Simulation summary

3C-SiC, nitrogen–boron complex (NC–BSi), 3C, q = 0, C_3v / HSE06 at r2SCAN's lattice / average B–C bond length over 3 bonds to the defect B: 1.659 Å / average N–Si bond length over 3 bonds to the defect N: 1.804 Å